Simulation summary

Calculations on Sn<sub>2</sub>S<sub>3</sub>Se [P3m1, no. 156] with r2SCAN+rVV10 yield a harmonic average of the effective mass of holes over crystal directions of 0.594 m0.

Calculations on RuNbO<sub>4</sub> [Cmmm, no. 65] (+2.25% shear strain between [100] and [010]) with LDA yield a calculated band gap of 0.0 eV.

With PBEsol, we obtain for PdNi<sub>3</sub>GeSi<sub>3</sub> [Pm, no. 6] (-0.75% biaxial strain in the (100) plane) an a-axis lattice constant of 5.338 Å, a b-axis lattice constant of 3.346 Å, a c lattice constant of 5.715 Å, a D<sub>calc</sub> of 7.149 g/cm3, a nearest-neighbor distance averaged over all atoms of 2.313 Å and a minimum distance from Ge to its nearest neighbors of 2.291 Å.

Calculations on TiSn<sub>3</sub>S<sub>4</sub>Se<sub>4</sub> [Cm, no. 8] (-1.5% uniaxial strain along [100]) with r2SCAN yield a distance from titanium to the furthest atom in its first coordination sphere of 2.670 Å and a strain averaged over the two transverse directions of 0.411 %.